Simulation summary

Ba12MgZn5 in Immm / r2SCAN / density of states at the Fermi level: 0.73 per eV per atom
CaCo2PtSi2 in Imma / r2SCAN / density of states at the Fermi level: 0.17 per eV per atom
Zn7Ga2 in P-31m / r2SCAN / density of states at the Fermi level: 0.26 per eV per atom
C15 NaPt2 in Fd-3m / r2SCAN / density of states at the Fermi level: 0.35 per eV per atom
Cu5Sn in F-43m / r2SCAN / density of states at the Fermi level: 0.41 per eV per atom
SrCaZn2 in Fm-3m / r2SCAN / density of states at the Fermi level: 0.70 per eV per atom
Sr2GaSnAs in P2_1/m / r2SCAN+rVV10 / density of states at the Fermi level: 0.032 per eV per atom
Mn2NbGa in P4/mmm / r2SCAN / density of states at the Fermi level: 0.58 per eV per atom
LaAu6Zn6 in Immm / r2SCAN / density of states at the Fermi level: 0.27 per eV per atom
FePd4Au3 in P4/mmm / r2SCAN / density of states at the Fermi level: 0.31 per eV per atom
ScNiZn5 in P4/mmm / r2SCAN / density of states at the Fermi level: 0.48 per eV per atom
Cs3AgCd2F9 in P-3m1 / r2SCAN / density of states at the Fermi level: 0.19 per eV per atom